ordered Ga0.75In0.25P in Cm | PBE | lattice constant a 6.876 Å | lattice constant b 3.972 Å | lattice constant c 13.21 Å | density 4.186 g/cm³ | mean distance to the nearest neighbour 2.401 Å | mean distance from In to its 4 nearest neighbours 2.518 Å
CrCuGe2O6 in R3, cobalt replacing chromium (CoCr), 1/4 substitution | PBE | substitution energy 2.1 eV
ZrHf2C3 in Immm | LDA | formation energy -1.0 eV/atom
Ge2BiSbS5 in Cm | LDA | mean electron effective mass 0.20 m_e
Ge3N4 in I-43d, neutral H interstitial, 28-atom cell | PBE | largest shift of a host atom 0.118 Å
Ni3Te2 in P2_1/m, (010) surface plane, 7.5 Å thick layer | PBE (remark: doubtful: it includes the strain energy of another functional's geometry) | surface energy 0.9 J/m2
WTe2 in Pmn21, sheet, 1 layer | PBE+D3(BJ) | density of states within about 0.2 eV of the Fermi level 0.169 states/eV per atom
AlSc2 in P6_3/mmc | r²SCAN | lattice constant a 4.890 Å | lattice constant c 6.174 Å | density 3.037 g/cm³ | mean distance to the nearest neighbour 2.911 Å | shortest distance between two atoms 2.823 Å; vs experiment: a = 4.888, c = 6.166 Å (Ni2In type, powder, X-ray diffraction)
alpha-LiSiNO, cadmium replacing lithium (CdLi), 1/8 substitution | mBJ | calculated widest gap near the Fermi level 3.980 eV | calculated gap between filled and empty levels 0.715 eV
GaNi2Sb in Pmn2_1, (100) surface plane, 7.3 Å thick layer | PBEsol | mean distance to the nearest neighbour 2.406 Å | distance between the film's outermost nuclei 6.592 Å | shortest distance between two atoms 2.367 Å
Cs5AgSe3 in P-62m | PET-OMAD-S+D3(BJ) (machine-learned potential) | volume 39 Å³/atom
NiPdCoRuSi8 in Cm | WC | calculated band gap 0.0 eV
ordered W0.5Mo0.5S0.5Se1.5 in P3m1, phosphorus replacing sulfur (PS), 1/4 substitution | vdW-DF-cx | calculated widest gap near the Fermi level 0.392 eV | calculated gap between filled and empty levels 0.000 eV
chalcopyrite MgSiN2 | PBEsol | lattice constant a 4.616 Å | lattice constant c 8.012 Å
AlInO3 in R3c, (11-20) surface plane, 7.8 Å thick layer | PBE | ionization energy 6.5 eV
SnGe4Si7 in P1, neutral tin antisite on the silicon site (SnSi) (site 1 of 7), pure-element reservoirs, 24-atom supercell | PET-OMAD-S (machine-learned potential) | formation energy 0.5 eV